Calculated properties

With HSE06, we obtain for a neutral Mg interstitial in Mg6NiO8 (Fm-3m) (30-atom cell) a calculated gap between filled and empty levels of 2.041 eV, a net spin moment of the cell of 2 μB and a largest spin moment on one atom of 0.936 μB.
With vdW-DF2, we obtain for the (100) surface of Ru2Ir3Co2 (C2/m) (4.3 Å film) (remark: doubtful: it includes the strain energy of another functional's geometry) a surface energy of 2.1 J/m².